DFT results

Within r2SCAN molecular dynamics, the recoil ejection of GeH from the surface of Si0.5Ge0.5(100)-(2×1), with one H on each dimer atom (kick along the outward normal to the group GeH as a whole, which has 2 Ge-Ge and 1 Ge-Si bonds to the surface and whose Ge lies 1.45 Å below the highest atom, 1.22 nm² cell at 0 K) (remark: not checked against measurements) is found to have an outward kinetic energy left to the GeH once it has escaped (estimated after a recoil of 8.735 eV) of 0.24 eV.